Simulation summary

Formula, System, Theory, Remark, Result
amorphous In-Ga-Zn oxide (In:Ga:Zn = 10:1:1), "In atom (bonded to 5 O; 3.54 Å from the defect) (the lower in coupling of 2 such) at an O vacancy (charge 0; the missing O was bonded to 3 In and 1 Ga; nearest metals Ga at 1.7 Å, In at 1.9 Å, In at 2.4 Å, In at 2.9 Å and In at 3.5 Å)", r²SCAN, "such values missed their lab check, which had only other elements; a learned potential made the glass", indium-115 quadrupolar coupling C_Q -351 MHz; asymmetry ηQ of the quadrupole coupling tensor 0.54
amorphous In-Ga oxide (In:Ga = 3:1), "In atom (bonded to 4 O and 1 H; to 5 O without the defect; 2.03 Å from the defect) at an O vacancy with one H 2.3 Å away (charge -1; as H on metal; the missing O was bonded to 4 In; the metals nearest to the vacant site are Ga at 1.6 Å, In at 2.2 Å, In at 2.3 Å, In at 2.6 Å and In at 3.7 Å)", r²SCAN, "such values missed their lab check, which had only other elements; a learned potential made the glass; it may ionize in a larger cell; metals trap two of the electrons, and in HSE06 such forms are almost never as stable as charge +1", indium-115 quadrupolar coupling C_Q 287 MHz; asymmetry ηQ of the quadrupole coupling tensor 0.32
a-In-Zn-O (cation ratio In:Zn = 1:1), "In atom (bonded to 5 O at 2.04 to 2.32 Å), no defects, quench #5", HSE06 on r2SCAN geometries, "such values missed their lab check, which had only other elements; a learned potential made the glass", indium-115 quadrupolar coupling C_Q -289 MHz
amorphous InGaZnO_x (In/Ga/Zn molar ratio 4/1/1), "In atom (bonded to 5 O; 3.24 Å from the defect) at interstitial H (charge +1; as a hydroxyl; nearest metals Ga at 2.3 Å, Ga at 2.6 Å, In at 2.7 Å, Zn at 3.2 Å and In at 3.2 Å)", r²SCAN, "such values missed their lab check, which had only other elements; a learned potential made the glass", indium-115 quadrupolar coupling C_Q 114 MHz; asymmetry ηQ of the quadrupole coupling tensor 0.74
amorphous InGaZnO_x (In/Ga/Zn molar ratio 2/3/1), "In atom (bonded to 7 O; to 6 O without the defect; 3.79 Å from the defect) at interstitial H (charge -1; as H on metal; nearest metals In at 1.9 Å, In at 1.9 Å, In at 2.8 Å, Ga at 3.0 Å and Ga at 3.1 Å)", r²SCAN, "such values missed their lab check, which had only other elements; a learned potential made the glass; usually not the lowest form at this charge; includes a lasting rearrangement of the glass", indium-115 quadrupolar coupling C_Q -94 MHz; asymmetry ηQ of the quadrupole coupling tensor 0.14
amorphous In₂O₃ (a-In₂O₃), "In atom (bonded to 5 O; 3.42 Å from the defect) at an O vacancy with one H 2.5 Å away (charge -1; as H on metal; the missing O was bonded to 3 In; the metals nearest to the vacant site are In at 1.7 Å, In at 2.0 Å, In at 2.5 Å, In at 3.3 Å and In at 4.0 Å)", LAK on r2SCAN geometries, "such values missed their lab check, which had only other elements; a learned potential made the glass; it may ionize in a larger cell; metals trap two of the electrons, and in HSE06 such forms are almost never as stable as charge +1", indium-115 quadrupolar coupling C_Q 309 MHz
amorphous In-Ga oxide (In:Ga = 2:1), "In atom (bonded to 7 O at 2.08 to 2.38 Å), defect-free, quenched sample 8", r²SCAN, "such values missed their lab check, which had only other elements; a learned potential made the glass", indium-115 quadrupolar coupling C_Q -254 MHz; asymmetry ηQ of the quadrupole coupling tensor 0.25
a-In-Zn-O (cation ratio In:Zn = 5:1), "In atom (bonded to 5 O; 2.51 Å from the defect) at an O vacancy (charge +2; the missing O was bonded to 3 In; nearest metals In at 2.3 Å, In at 2.5 Å, In at 3.0 Å, In at 3.6 Å and In at 3.7 Å)", LAK on r2SCAN geometries, "such values missed their lab check, which had only other elements; a learned potential made the glass; includes a lasting rearrangement of the glass", indium-115 quadrupolar coupling C_Q 299 MHz
amorphous InGaZnO_x (In/Ga/Zn molar ratio 3/2/1), "In atom (bonded to 6 O at 2.10 to 2.34 Å), no defects, quench #8", HSE06 on r2SCAN geometries, "such values missed their lab check, which had only other elements; a learned potential made the glass", indium-115 quadrupolar coupling C_Q 190 MHz
a-In-Ga-O (cation ratio In:Ga = 1:2), "In atom (with a share of the trapped electrons; neighbours O at 2.20, 2.26, 2.35, 2.48 and 2.64 Å; nearest metal In at 3.08 Å; 2.53 Å from the defect) at interstitial H (charge -1; as a hydroxyl; nearest metals Ga at 2.3 Å, Ga at 2.5 Å, In at 2.5 Å, Ga at 2.9 Å and In at 3.0 Å)", HSE06 on r2SCAN geometries, "such values missed their lab check, which had only other elements; a learned potential made the glass; metals trap two of the electrons, and in HSE06 such forms are almost never as stable as charge +1; includes a lasting rearrangement of the glass", indium-115 quadrupolar coupling C_Q -345 MHz; asymmetry ηQ of the quadrupole coupling tensor 0.52
a-In-Zn-O (cation ratio In:Zn = 1:2), "In atom (bonded to 5 O and 1 H; to 6 O without the defect; 2.13 Å from the defect) at an O vacancy holding one H (charge -1; as H on metal; the missing O was bonded to 3 In and 2 Zn; nearest metals In at 1.8 Å, Zn at 2.1 Å, In at 2.3 Å, In at 2.8 Å and Zn at 2.9 Å)", LAK on r2SCAN geometries, "such values missed their lab check, which had only other elements; a learned potential made the glass; it may ionize in a larger cell; metals trap two of the electrons, and in HSE06 such forms are almost never as stable as charge +1", indium-115 quadrupolar coupling C_Q 183 MHz
amorphous In-Ga oxide (In:Ga = 1:1), "In atom (bonded to 6 O; 3.14 Å from the defect) at an O vacancy (charge +2; the missing O was bonded to 1 In and 2 Ga; nearest metals Ga at 1.8 Å, Ga at 2.3 Å, In at 2.5 Å, In at 3.1 Å and In at 3.4 Å)", r²SCAN, "such values missed their lab check, which had only other elements; a learned potential made the glass", indium-115 quadrupolar coupling C_Q -245 MHz; asymmetry ηQ of the quadrupole coupling tensor 0.57
amorphous InGaZnO_x (In/Ga/Zn molar ratio 2/1/3), "In atom (with a share of the trapped electrons; neighbours O at 2.15, 2.22, 2.23 and 2.39 Å; nearest metal Zn at 2.69 Å; 3.71 Å from the defect) at an O vacancy (charge 0; the missing O was bonded to 3 In and 1 Zn; nearest metals In at 2.2 Å, In at 2.3 Å, Zn at 2.4 Å, Zn at 3.2 Å and Zn at 3.2 Å)", LAK on r2SCAN geometries, "such values missed their lab check, which had only other elements; a learned potential made the glass; it may ionize in a larger cell; includes a lasting rearrangement of the glass", indium-115 quadrupolar coupling C_Q -257 MHz; asymmetry ηQ of the quadrupole coupling tensor 0.65
a-In-Zn-O (cation ratio In:Zn = 2:1), "In atom (bonded to 6 O; 3.96 Å from the defect) at an O vacancy (charge +2; the missing O was bonded to 3 In; nearest metals In at 2.1 Å, In at 2.5 Å, In at 2.8 Å, Zn at 3.0 Å and Zn at 3.3 Å)", HSE06 on r2SCAN geometries, "such values missed their lab check, which had only other elements; a learned potential made the glass; includes a lasting rearrangement of the glass", indium-115 quadrupolar coupling C_Q 321 MHz
amorphous In-Ga-Zn oxide (In:Ga:Zn = 1:4:1), "In atom (bonded to 5 O at 2.04 to 2.22 Å), defect-free, quenched sample 3", r²SCAN, "such values missed their lab check, which had only other elements; a learned potential made the glass", indium-115 quadrupolar coupling C_Q 128 MHz; asymmetry ηQ of the quadrupole coupling tensor 0.62
amorphous InGaZnO_x (In/Ga/Zn molar ratio 1/2/1), "In atom (bonded to 5 O; 3.62 Å from the defect) at an O vacancy (charge +2; the missing O was bonded to 2 Ga and 2 Zn; nearest metals Ga at 2.1 Å, Zn at 2.2 Å, Zn at 2.5 Å, Ga at 2.6 Å and Ga at 3.4 Å)", r²SCAN, "such values missed their lab check, which had only other elements; a learned potential made the glass", indium-115 quadrupolar coupling C_Q 328 MHz; asymmetry ηQ of the quadrupole coupling tensor 0.81
a-In-Zn-O (cation ratio In:Zn = 1:3), "In atom (bonded to 5 O; 3.37 Å from the defect) at an O vacancy holding two H (charge 0; as two H on metals; the missing O was bonded to 4 Zn; nearest metals Zn at 1.7 Å, Zn at 2.0 Å, Zn at 2.5 Å, Zn at 3.1 Å and Zn at 3.4 Å)", HSE06 on r2SCAN geometries, "such values missed their lab check, which had only other elements; a learned potential made the glass; includes a lasting rearrangement of the glass", indium-115 quadrupolar coupling C_Q -256 MHz
amorphous InGaZnO_x (In/Ga/Zn molar ratio 3/1/1), "In atom (bonded to 6 O; 3.52 Å from the defect) at an O vacancy holding one H (charge -1; as H on metal; the missing O was bonded to 2 In and 2 Zn; nearest metals Zn at 1.7 Å, In at 2.2 Å, Zn at 2.3 Å, In at 2.6 Å and Zn at 3.7 Å)", HSE06 on r2SCAN geometries, "such values missed their lab check, which had only other elements; a learned potential made the glass; it may ionize in a larger cell; metals trap two of the electrons, and in HSE06 such forms are almost never as stable as charge +1; the sign means little, as η is near 1", indium-115 quadrupolar coupling C_Q 189 MHz
amorphous In-Ga-Zn oxide (In:Ga:Zn = 5:1:6), "In atom (bonded to 6 O; 2.69 Å from the defect) at interstitial H (charge -1; as a hydroxyl; nearest metals Zn at 2.6 Å, In at 2.7 Å, Ga at 2.8 Å, In at 2.9 Å and In at 2.9 Å)", LAK on r2SCAN geometries, "such values missed their lab check, which had only other elements; a learned potential made the glass; it may ionize in a larger cell; metals trap two of the electrons, and in HSE06 such forms are almost never as stable as charge +1", indium-115 quadrupolar coupling C_Q -114 MHz